Simulation summary

Crystal & System & Functional & Remark & Energy relative to the polar form [meV per 10-atom cell] \\
\hline
a CuInP2S6-type monolayer of CuGaP2S6 & in a form that is antipolar, with alternate rows of cells reversed, on the polar form's lattice & r2SCAN & not checked against measurements & -51 \\
CuInP2S6-type AgScP2Se6 monolayer & zero polar displacement, variable-cell relaxed & PBEsol & not checked against measurements; it has no polar well & 0.0 \\
a CuInP2S6-type monolayer of CuScP2Se6 & in a form with the mobile ion in the middle plane, moved towards the phosphorus, on the polar form's lattice & PBEsol & not checked against measurements & -29.56 \\
a CuInP2S6-type monolayer of AgLaP2S6 & in a form with no polar shift, on its own relaxed lattice & PBEsol & not checked against measurements & 164.06 \\
a CuInP2S6-type monolayer of CuSbP2Se6 & in a form with no polar shift, on the polar form's lattice & HSE06 on r2SCAN+rVV10 geometries & not checked against measurements & 85.03 \\